[HSE06] N_O near the a-HfO2/a-InGaZn4O7 interface, 2.7 Å into the amorphous InGaZn4O7 from interface 1 (remark: one site in one model; the glass itself may hold the carrier; includes a wider rearrangement of the stack; an unsure charge correction; its depth differs with its charge; this method missed its lab check): E(+5/+4) − EV, with EV of amorphous InGaZn4O7 = 1.75 eV, E(+4/0) − EV, with EV of amorphous InGaZn4O7 = 2.20 eV, E(+4/-1) − EV, with EV of amorphous InGaZn4O7 = 2.15 eV